Crystal; Case; Method; Remark; ⁶⁷Zn quadrupole coupling C_Q (eQV_zz/h) [MHz]
low-density amorphous structure of InGaZnO4 at 5.24 grams per cubic centimetre; "Zn atom (bonded to 4 O; 2.52 Å from the defect) at interstitial H (charge -1; as a hydroxyl; nearest metals Ga at 2.5 Å, Zn at 2.5 Å, In at 2.7 Å, Zn at 3.0 Å and In at 3.1 Å)"; HSE06 on r²SCAN geometries; "such values missed their lab check; a learned potential made the glass; it may ionize in a larger cell; metals trap two of the electrons, and in HSE06 such forms are almost never as stable as charge +1; includes a lasting rearrangement of the glass"; 26.9